DFT results

Ca1 Pb3 Se4 (space group No. 221), compare: mixture by PBE against the same mixture => energy in PBE above the mixture of its competing phases 10 meV per atom
K2 O5 Si1 Ti1 (space group No. 12), compare: mixture by PBE against the same mixture => energy in PBE above the mixture of its competing phases -10 meV per atom
Br3 Cu2 Rb1 (space group No. 63), compare: mixture by PBE against the same mixture => energy in PBE above the mixture of its competing phases 3 meV per atom
K4 Nb1 O12 Ta3 (space group No. 166), compare: mixture by PBE against the same mixture => energy in PBE above the mixture of its competing phases 28 meV per atom